Computed values

At the RPBE//rev-vdW-DF2 level, the reaction AlH2(EtCp)* → AlH2* + (EtCp)* on Al-terminated NiAl(100) (remark: this method puts whole depositions too far uphill; an adsorbate's ring lies on the surface, and has nearly left its metal) shows a reaction energy for separately adsorbed reactants and products of -0.83 eV.
At the HISS level, a complex of a F-on-O substitution and the O vacancy in α-quartz SiO2 [P3221] (spin-polarized, total moment 0 μB at charge state +1 and 1 μB at charge state 0) (remark: one vibration describes it poorly; from an extrapolated curve; such barriers missed their lab check, and real ones can be far lower) shows an electron capture barrier Eb (classical, CCD, initial charge state q = +1) of 0.11 eV.
At the rev-vdW-DF2 level, AlClF* → AlF* + Cl* on the Al-terminated D0₂₃ ZrAl3(110) surface shows an Al-Cl bond length in the transition state (breaking bond) of 3.04 Å, a magnitude of the TS imaginary frequency with the slab atoms held fixed of 85 cm-1, a net QTAIM charge on the adsorbate in the transition state of -0.94 e and a ZPVE correction to the forward barrier height of -0.02 eV.
According to r2SCAN, an In atom (bonded to 4 O and 1 H; to 5 O without the defect; 2.02 Å from the defect) at interstitial H (charge -1; as H on metal; nearest metals Zn at 1.6 Å, In at 2.0 Å, In at 3.3 Å, In at 3.3 Å and Zn at 3.4 Å) in a-InGaZnO (In:Ga:Zn = 5:1:6) (remark: such values missed their lab check, which had only other elements; a learned potential made the glass; usually not the lowest form at this charge) has a C_Q(¹¹⁵In) of 279 MHz and a quadrupolar asymmetry parameter ηQ of 0.21.
At the LAK on r²SCAN geometries level, an O atom (bonded to 1 Ga and 2 Zn; 2.96 Å from the defect) at an O vacancy (charge +2; the missing O was bonded to 4 Zn; nearest metals Zn at 1.9 Å, Zn at 2.0 Å, Zn at 2.2 Å, Zn at 2.5 Å and Zn at 3.4 Å) in a-InGaZnO (In:Ga:Zn = 1:1:4) (remark: such values missed their lab check; a learned potential made the glass; includes a lasting rearrangement of the glass) shows a NQCC C_Q for ¹⁷O of 4.45 MHz.
At the HSE06 on r²SCAN geometries level, an added Al atom in a-HfAl2O5 (charge q = +3, EF − E_VBM = Eg/2, mean of the per-cell minimum-energy sites) (remark: not checked against measurements; a learned potential made the glass; the glass settled further in some cells) shows a solution energy relative to a free aluminum atom of -7.27 eV.
According to RPBE on rescaled r²SCAN geometries, an unsupported 1.14-nm-thick nanosheet with (001) faces, made of TaP [I41md] (8 atomic layers thick, inequivalent surfaces, Ta-terminated top covered by an ordered fluorine overlayer at 9 atoms nm⁻²) has a DOS at EF per conductor atom of 0.347 states/(eV atom).
At the r²SCAN molecular dynamics level, the recoil ejection of SiF from the surface of Si(111) with an on-top Cl monolayer (one per top Si) in which F replaces Cl at an areal density of 2.6 nm⁻² (one run with SiF recoiling as a unit at an initial 7.731 eV along the outward normal, bound to the surface by 3 Si–Si bonds, its Si starting 2.06 Å below the uppermost atom, 1.15 nm² supercell at 0 K) shows a Δz(SiF, t = 109.73 fs) of 3.50 Å and a Δz(SiF, t = 135.88 fs) of 4.03 Å.
According to harmonic transition-state theory on optB88-vdW//rev-vdW-DF2, the reaction Ti(CH3)Cp2* → Ti(CH3)(Cp)* + (Cp)* on Si-terminated C49-TiSi2(021) (axes a < c < b) (remark: the same calculation in rev-vdW-DF2 missed its lab check on barriers; DFT didn't follow the whole path) has a log10(kf/s⁻¹) at 200 °C of 2.3, a log10(kf/s⁻¹) at 300 °C of 4.0, a log10(kf/s⁻¹) at 400 °C of 5.2 and a base-10 logarithm of the per-site reverse rate constant in s⁻¹ at 300 °C and unit coverages of -0.9.
According to r²SCAN+rVV10, the band of the bend of NH bonded to three Hf (the higher in wavenumber of 2 such; one mode per cell) at the reacting site after the step N-H* + HfCl4 → N-HfCl3* + HCl on aminated monoclinic HfO2(001), with 3.8 bridging NH2 and 3.8 bridging OH per nm² (1.1 nm² cell) (remark: such values missed their lab check in r2SCAN+rVV10; the product may have lower forms) has a harmonic wavenumber of 758 cm-1.
According to RPBE-D3//r²SCAN+rVV10, aniline adsorbed on bare rutile GeO2(110) (non-dissociative adsorption, θ = 0.93 nm⁻²) (remark: depends on the slab's thickness) has an adsorbate binding energy Eb (more negative = stronger binding) of -1.80 eV.
At the r²SCAN ΔSCF on r²SCAN+rVV10 geometries level, a surface Ga atom (bonded to 2 O and 2 F, and to Cl of the adsorbate; 1.2 Å below the adsorbate-free surface's top heavy atom) beside reacted HfCl4 (split into Cl3Hf (on F and Ga) and Cl (on Ga)) on fluorinated β-Ga2O3(010) with 2.9 terminal F/nm² and 8.7 bridging F/nm² (areal coverage of 0.73 per square nanometer) (remark: its lab check passed, but had no case like this; the surface is metastable, as it has a lower form; its calibration, in a metal, may not carry over; other products may be lower) shows a BE(Ga 2p3/2) relative to E_vac of the surface prior to adsorption (single-line experimental calibration) of 1125.13 eV.
At the r²SCAN with a full core hole level, an O atom (neighbours In at 2.06 Å (which has 5 O), In at 2.10 Å (5 O), In at 2.18 Å (5 O)) in amorphous oxide of In and Zn in the atomic ratio 5:1 (defect-free, melt-quenched sample 2, broadened by 1 eV, energy scale aligned to the experimental peak of ZnO) (remark: such values missed their lab check; a learned potential made the glass) shows a leading-edge position of the O K-edge XAS at σ_abs = 0.25 Mb of 530.96 eV, a spectral centroid Ec of the oxygen K-edge absorption in the range 528 to 548 eV of 538.64 eV, an energy of the 1st of 4 peaks in the oxygen K-edge X-ray absorption spectrum of 532.4 eV, a hν at the 2nd of 4 O K-edge absorption maxima of 538.6 eV, an O K-edge XANES peak position (peak 3 of 4) of 542.7 eV and a location of the 4th of 4 maxima in the O K-edge absorption cross-section of 546.9 eV.
According to LC-ωPBE-D3(BJ)/SMD//B3LYP-D4 with no outer waters, the aqueous conversion of [WOCl(OH)3(H2O)]⁻ (distorted octahedral, doublet) to [WOCl(OH)3]⁻ (trigonal bipyramidal, doublet) (balanced by liquid water) (remark: not checked against measurements) has a ΔG°(25 °C) of -10.6 kJ mol⁻¹.
According to RPBE on rescaled r²SCAN geometries, the bound B–vacancy pair, with the vacancy on the N site, in Nb4N3 [I4/mmm] (most stable of the nonequivalent N vacancy sites, B neighboring 6 Nb) (remark: not checked against measurements; includes the vacancy's move to another kind of site; a site further from the vacancy may bind it more) has a ZPE-uncorrected E_bind(B_i–vacancy) with attraction taken as positive of -0.05 eV and a trapping energy of interstitial boron at the vacancy (positive if trapping is favourable, including r2SCAN zero-point energy) of -0.06 eV.
According to r2SCAN, a struck As lattice atom in InGaAs2 (CuAu-type ordered zinc blende, 2 Ga + 2 In nearest neighbours, 144-atom supercell, 0 K, PKA along [-1 0.25 0.08], 41° from the nearest bond, impact parameter 1.6 Å to the Ga atom 1.9 Å ahead along the path, single trajectory at E_PKA = 17.2 eV) (remark: not checked against measurements) has a highest potential energy of any trajectory frame, referenced to the ideal crystal of 13.81 eV.
At the ωB97M-V/SMD//B3LYP-D4 level, the attack of H3PO4(aq) that breaks the Si–N bond of SiF3-NHSi(OH)3 (a cluster representing silicon nitride) (3 additional explicit water molecules, 1 M etchant, associative mechanism) (remark: this method missed its lab check; the vibrations don't confirm a saddle) shows an electronic energy change from the separated reactants to the first transition state (forming the Si-O bond) of -48.6 kJ mol⁻¹.
According to HSE06 on r²SCAN geometries, an O atom (neighbours Zn at 2.03 Å (which has 4 O), Zn at 2.03 Å (4 O), In at 2.14 Å (5 O), In at 2.19 Å (4 O); 3.0 Å from the defect) at an O vacancy holding one H (charge 0; as H on metal; the missing O was bonded to 3 In and 1 Zn; nearest metals Zn at 2.3 Å, In at 2.3 Å, In at 2.3 Å, In at 2.6 Å and In at 3.0 Å) in a-InGaZnO (In:Ga:Zn = 1:3:6) (remark: not checked against measurements; a learned potential made the glass; it may ionize in a larger cell; this form is never the stable one in HSE06) has an isotropic hyperfine interaction constant of the ¹⁷O nucleus of -212 MHz, a smallest-magnitude principal component of the oxygen-17 hyperfine interaction of -201 MHz, a principal ¹⁷O HFCC (middle in magnitude) of -202 MHz and a ¹⁷O HFC tensor principal value of greatest magnitude of -234 MHz.
At the r²SCAN on HSE06 geometries level, a complex of a Ga-on-Si substitution and an O-on-C substitution in 4H-SiC [P63mc] (4H polytype, charge 0, spin 1/2, on the hexagonal site of Si and the quasi-cubic site of C, about C1 symmetry, nucleus: Si with 3 C at 1.85 Å, with the most spin) (remark: the isotropic part lacks core polarization) shows a Si-29 contact hyperfine constant of -283 MHz and a ²⁹Si anisotropic HFCC A_aniso (A∥ = A_iso + 2A_aniso) of -56.7 MHz.
According to HSE06 ΔSCF on r²SCAN+rVV10 geometries, a C atom (bonded to 2 H and 2 C; one of 2 alike) of intact adsorbed BuSH on bare, unpassivated (-111) surface of the monoclinic polymorph of ZrO2 (areal coverage of 0.75 per square nanometer) (remark: its lab check passed, but had no case like this; at best metastable, as a reacted form is lower) has a BE(C 1s) relative to E_vac of the surface prior to adsorption (single-line experimental calibration) of 289.91 eV.
According to HSE06-D3(BJ) on r²SCAN+rVV10 geometries, one O atom on free-standing monolayer h-BN with a single B vacancy whose 3 rim atoms are replaced by O (remark: r2SCAN+rVV10 missed the one such barrier measured; bonds of the sheet break open; changing places with one of the sheet's atoms may be far easier; partly strain, at r2SCAN+rVV10's lattice constant) has an energy barrier for passing through the sheet from the landing site of 1.19 eV, a transition-state energy ETS for penetration (isolated-atom reference) of -0.36 eV, an energy at the through-sheet transition state with respect to half an O2 molecule of 2.32 eV and a transition-state energy for passing through, relative to an adatom on the pristine sheet of 1.03 eV.
At the r2SCAN level, an O atom (bonded to 3 In; 3.89 Å from the defect) at an O vacancy holding one H (charge +1; as H on metal; the missing O was bonded to 3 In; nearest metals In at 2.0 Å, In at 2.3 Å, In at 3.4 Å, In at 3.6 Å and In at 3.8 Å) in amorphous oxide of In and Zn in the atomic ratio 2:1 (remark: not checked against measurements; a learned potential made the glass; without the cell's charged background, about 0.2 eV higher per unit of positive charge; with the core hole its sign may differ) shows an initial-state chemical shift of the O 1s binding energy from its mean in the defect-free film of -0.23 eV and an initial-state O 1s core-level shift (CLS) from the same atom's binding energy in the pristine structure of -0.06 eV.
According to optB86b-vdW on r²SCAN geometries, Ta on Si's site in RuSi [Pm-3m] (rich limits set by the pure elements or spontaneous vacancies, ignoring other compounds) (remark: not checked against measurements; may not be converged with the cell's size) has a solution energy of Ta under Ru-rich conditions, relative to bulk Ta of 0.26 eV and a solution energy of Ta under Si-rich conditions, relative to bulk Ta of 0.86 eV.
At the RPBE on r²SCAN geometries level, vacancy-mediated Cd diffusion in AuAl2 [Fm-3m] (substituting for Al, as a complex with a vacant Al site) (remark: the same calculation in r2SCAN missed its lab check) shows a Q at fixed vacancy concentration of 0.81 eV.